Simulation summary

We ran PBEsol on H6NaOsSc (space group F-43m) (at 8 GPa) and found that its cell volume per atom is 8 A^3/atom.